Computed values

crystal & case & method & remark & shortest bond from adsorbate F to surface Al [Å] \\
\hline
atomic F adsorbed on Al/Rh-terminated RhAl(110) precovered with 15.8 Al per nm² & 1.01 nm² of surface per periodic cell & rev-vdW-DF2 & the surface itself rearranges & 1.68 \\